Calculated properties

| Formula | Symmetry | System | Theory | Remark | me* [mₑ] |
|---|---|---|---|---|---|
| AgCuCdSiTe4 | I-4 | - | DFT (r2SCAN) | - | 0.08 |
| In2B3N5 | I-4m2 | at 2 GPa | DFT (PBEsol) | - | 0.19 |
| xenon (Xe) | Im-3m, cubic | - | HSE06+D3 | - | 0.45 |
| Cu4La4O4SSe3 | P4mm, tetragonal | +1.6% axial strain along [110] at fixed cross-section | DFT (r2SCAN) | - | 0.57 |
| ZrTiSnS6 | R3 | - | rev-vdW-DF2 | doubtful: the gap is so narrow that the bands may be inverted | 0.79 |
| AlAg2NaF6 | Fm-3m, cubic | under an applied pressure of 3 GPa | DFT-LDA | - | 0.43 |
| AgCN | R3m | -0.5% biaxial strain in the (11-20) plane | rev-vdW-DF2 | - | 0.61 |
| SrNa4Te2F2 | P4/mmm, tetragonal | under an applied pressure of 1 GPa | rev-vdW-DF2 | doubtful: the gap is so narrow that the bands may be inverted | 0.31 |
| InGaAlSe3 | Cm | - | r2SCAN+D3(BJ) | - | 0.30 |
| Ag2GeS3 | Cc, monoclinic | biaxial ε∥ = +3%, (001) plane | DFT-LDA | - | 0.09 |
| ordered Sc0.5In0.5N | P3m1, trigonal | -1.2% uniaxial strain parallel to [0001] | WC | - | 0.19 |
| Zn2Hg2SnS5 | C2221, orthorhombic | - | DFT (r2SCAN) | - | 0.55 |